compound & space group & method & remark & result \\
\hline
LaMoN3 & R3c, rhombohedral & r²SCAN shifted to the HSE06 gap & - & calculated absorption onset relative to the band gap 0.37 eV; threshold energy for direct absorption of 10 per micrometer 2.64 eV; direct absorption coefficient at 589 nm 0.00 per μm; ideal solar cell efficiency for a 0.5 μm thick absorber with direct absorption only 12.5 % \\
CsCoBr4 & I4_122, tetragonal & r²SCAN+U+rVV10 shifted to the HSE06 gap & - & calculated absorption onset relative to the band gap 0.02 eV; threshold energy for direct absorption of 10 per micrometer 2.32 eV; direct absorption coefficient at 589 nm 0.00 per μm; ideal solar cell efficiency for a 0.5 μm thick absorber with direct absorption only 16.2 % \\
Hg5O4Br2 & Ibam, orthorhombic & r²SCAN shifted to the HSE06 gap & - & calculated absorption onset relative to the band gap 0.93 eV; threshold energy for direct absorption of 10 per micrometer 2.75 eV; direct absorption coefficient at 589 nm 1.4 per μm; ideal solar cell efficiency for a 0.5 μm thick absorber with direct absorption only 11.9 % \\
TlSbTeSe & R3m, rhombohedral & r²SCAN+rVV10 shifted to the HSE06 gap & - & calculated absorption onset relative to the band gap 0.52 eV; threshold energy for direct absorption of 10 per micrometer 1.35 eV; direct absorption coefficient at 589 nm 67 per μm; ideal solar cell efficiency for a 0.5 μm thick absorber with direct absorption only 4.1 % \\
Pb(SeH)Br & C2/m & r²SCAN+rVV10 shifted to the HSE06 gap & - & calculated absorption onset relative to the band gap 0.13 eV; threshold energy for direct absorption of 10 per micrometer 3.53 eV; direct absorption coefficient at 589 nm 0.00 per μm; ideal solar cell efficiency for a 0.5 μm thick absorber with direct absorption only 11.0 % \\
La2Te3 (lanthanum(III) telluride) & Pnma, orthorhombic & r²SCAN+rVV10 shifted to the HSE06 gap & - & calculated absorption onset relative to the band gap 0.71 eV; threshold energy for direct absorption of 10 per micrometer 1.78 eV; direct absorption coefficient at 589 nm 11 per μm; ideal solar cell efficiency for a 0.5 μm thick absorber with direct absorption only 10.3 % \\
Ba2Ca2BiPO & I4mm, tetragonal & r²SCAN+rVV10 shifted to the HSE06 gap & - & calculated absorption onset relative to the band gap 0.02 eV; threshold energy for direct absorption of 10 per micrometer 2.56 eV; direct absorption coefficient at 589 nm 6.7 per μm; ideal solar cell efficiency for a 0.5 μm thick absorber with direct absorption only 27.2 % \\
PbPaWO6 & P-31c, trigonal & r²SCAN shifted to the HSE06 gap & - & calculated absorption onset relative to the band gap 0.12 eV; threshold energy for direct absorption of 10 per micrometer 1.45 eV; direct absorption coefficient at 589 nm 0.37 per μm; ideal solar cell efficiency for a 0.5 μm thick absorber with direct absorption only 25.6 % \\
RbCoNpS3 & P2_1/m, monoclinic & r²SCAN+rVV10 shifted to the HSE06 gap & - & calculated absorption onset relative to the band gap 0.07 eV; threshold energy for direct absorption of 10 per micrometer 0.93 eV; direct absorption coefficient at 589 nm 14 per μm; ideal solar cell efficiency for a 0.5 μm thick absorber with direct absorption only 25.8 % \\
RbIn2TaBr8 & P2/m, monoclinic & r²SCAN+rVV10 shifted to the HSE06 gap & - & calculated absorption onset relative to the band gap 0.19 eV; threshold energy for direct absorption of 10 per micrometer 1.18 eV; ideal solar cell efficiency for a 0.5 μm thick absorber with direct absorption only 24.1 % \\
Tl3Pm2YSe6 & C2/m & r²SCAN+rVV10 shifted to the HSE06 gap & 4f levels left out & calculated absorption onset relative to the band gap 1.03 eV; threshold energy for direct absorption of 10 per micrometer 3.46 eV; direct absorption coefficient at 589 nm 0.00 per μm; ideal solar cell efficiency for a 0.5 μm thick absorber with direct absorption only 4.9 % \\
RbKPuO4 & Cmcm, orthorhombic & r²SCAN shifted to the HSE06 gap & - & calculated absorption onset relative to the band gap 0.31 eV; threshold energy for direct absorption of 10 per micrometer 3.81 eV; direct absorption coefficient at 589 nm 0.00 per μm; ideal solar cell efficiency for a 0.5 μm thick absorber with direct absorption only 3.4 % \\
Rb2NbSe2S & C2/m & r²SCAN+rVV10 shifted to the HSE06 gap & - & calculated absorption onset relative to the band gap 0.27 eV; threshold energy for direct absorption of 10 per micrometer 3.36 eV; direct absorption coefficient at 589 nm 1.9 per μm; ideal solar cell efficiency for a 0.5 μm thick absorber with direct absorption only 14.5 % \\
TiNbO4 & P-1, triclinic & r²SCAN+U shifted to the HSE06 gap & - & calculated absorption onset relative to the band gap 0.16 eV; threshold energy for direct absorption of 10 per micrometer 2.35 eV; direct absorption coefficient at 589 nm 1.1 per μm; ideal solar cell efficiency for a 0.5 μm thick absorber with direct absorption only 19.7 % \\
Bi24O33(AsO4)2 & P222, orthorhombic & r²SCAN shifted to the HSE06 gap + spin-orbit coupling & - & calculated absorption onset relative to the band gap 0.34 eV; threshold energy for direct absorption of 10 per micrometer 3.75 eV; direct absorption coefficient at 589 nm 0.00 per μm; ideal solar cell efficiency for a 0.5 μm thick absorber with direct absorption only 7.1 % \\
K5Te3 & I4/m & r²SCAN+rVV10 shifted to the HSE06 gap & - & calculated absorption onset relative to the band gap 1.95 eV; threshold energy for direct absorption of 10 per micrometer 2.86 eV; direct absorption coefficient at 589 nm 0.35 per μm; ideal solar cell efficiency for a 0.5 μm thick absorber with direct absorption only 7.5 % \\
Np2N2Se & P-3m1, trigonal & r²SCAN shifted to the HSE06 gap & - & calculated absorption onset relative to the band gap 0.26 eV; threshold energy for direct absorption of 10 per micrometer 2.10 eV; direct absorption coefficient at 589 nm 12 per μm; ideal solar cell efficiency for a 0.5 μm thick absorber with direct absorption only 22.3 % \\
CsCuHfSe2S & Cmcm, orthorhombic & r²SCAN+rVV10 shifted to the HSE06 gap & - & calculated absorption onset relative to the band gap 0.03 eV; threshold energy for direct absorption of 10 per micrometer 2.55 eV; direct absorption coefficient at 589 nm 3.7 per μm; ideal solar cell efficiency for a 0.5 μm thick absorber with direct absorption only 31.6 % \\
BaHoFe4O7 & P1, triclinic & r²SCAN+U shifted to the HSE06 gap & 4f levels left out & calculated absorption onset relative to the band gap 0.29 eV; threshold energy for direct absorption of 10 per micrometer 2.30 eV; direct absorption coefficient at 589 nm 0.00 per μm; ideal solar cell efficiency for a 0.5 μm thick absorber with direct absorption only 14.0 % \\
Cs2KGaP2 & Ibam & r²SCAN+rVV10 shifted to the HSE06 gap & - & calculated absorption onset relative to the band gap 0.25 eV; threshold energy for direct absorption of 10 per micrometer 2.51 eV; direct absorption coefficient at 589 nm 1.9 per μm; ideal solar cell efficiency for a 0.5 μm thick absorber with direct absorption only 18.6 % \\
Rb2TiPoS2 & Cmcm & r²SCAN+rVV10 shifted to the HSE06 gap & - & calculated absorption onset relative to the band gap 0.56 eV; threshold energy for direct absorption of 10 per micrometer 2.10 eV; ideal solar cell efficiency for a 0.5 μm thick absorber with direct absorption only 18.0 % \\
TlMn2Br6 & P-31m, trigonal & r²SCAN+U+rVV10 shifted to the HSE06 gap & - & calculated absorption onset relative to the band gap 0.26 eV; threshold energy for direct absorption of 10 per micrometer 0.86 eV; direct absorption coefficient at 589 nm 8.0 per μm; ideal solar cell efficiency for a 0.5 μm thick absorber with direct absorption only 14.9 % \\
WMo3Te4Se4 & P3m1, trigonal & r²SCAN+rVV10 shifted to the HSE06 gap & - & calculated absorption onset relative to the band gap 0.76 eV; threshold energy for direct absorption of 10 per micrometer 1.64 eV; direct absorption coefficient at 589 nm 28 per μm; ideal solar cell efficiency for a 0.5 μm thick absorber with direct absorption only 13.2 % \\
Ac3SbN2 & Cmcm, orthorhombic & r²SCAN+rVV10 shifted to the HSE06 gap & - & calculated absorption onset relative to the band gap 0.16 eV; threshold energy for direct absorption of 10 per micrometer 2.09 eV; direct absorption coefficient at 589 nm 11 per μm; ideal solar cell efficiency for a 0.5 μm thick absorber with direct absorption only 26.2 % \\